DFT results

A thin film exposing the (110) face of ordered Zr0.5Ti0.5O2 (approximately 7 Å in thickness, {100}-oriented in the parent tetragonal frame, selenium in place of the outermost oxygen) was studied in BLYP, where its theoretical energy gap equals 0.00 eV. The (110) surface of VMnGa [I4mm] (12.6 Å film) was studied in r2SCAN, where its theoretical energy gap equals 0.00 eV.